At the MS2 level, a (0001)-oriented film of ordered In0.25Al0.75 (approx. thickness 8 Å, Cd instead of the outermost In) (remark: doubtful) shows a density of states within about 0.2 eV of the Fermi level of 0.553 states/eV per atom.

According to optB88-vdW, TaW5 (P2/m) has a density of states within about 0.2 eV of the Fermi level of 0.373 states/eV per atom.